Computed values

PBEsol+DMFT run on rhombohedral ScInGaCrO6 (space group R3) finished: largest lasting moment of a d shell in the paramagnet = 2.933 μB, largest instantaneous moment of a d shell = 3.064 μB
PBEsol+DMFT run on cubic Fe4PtPd (space group F-43m), Au_Fe defect, 1 out of 16 finished: largest lasting moment of a d shell in the paramagnet = 2.188 μB, largest instantaneous moment of a d shell = 2.552 μB
PBEsol+DMFT run on triclinic Cr3Se4 (space group P-1) finished: largest lasting moment of a d shell in the paramagnet = 3.353 μB, largest instantaneous moment of a d shell = 3.585 μB
PBEsol+DMFT run on Sc3CoIn2 (space group P4/mmm), (110) surface, 6.7 Å film finished: largest lasting moment of a d shell in the paramagnet = 0.663 μB, largest instantaneous moment of a d shell = 1.547 μB, mass enhancement of the quasiparticles = 1.209